First-principles data

| formula | space group | system | theory | result |
|---|---|---|---|---|
| Cd<sub>2</sub>HgZn<sub>3</sub>O<sub>6</sub> | P3m1, No. 156 | keeping the Mg<sub>2</sub>HgZn<sub>3</sub>O<sub>6</sub> lattice | r2SCAN meta-GGA | mean distance to the nearest neighbour 1.960 Å; mean distance from the Cd site to its 4 nearest neighbours 2.097 Å |
| Zr<sub>8</sub>Pd | I4/mmm, No. 139 | keeping the Ta<sub>8</sub>Pd lattice | DFT (PBEsol) | mean distance to the nearest neighbour 2.800 Å; mean distance from the Zr site to its first shell of neighbours 2.948 Å |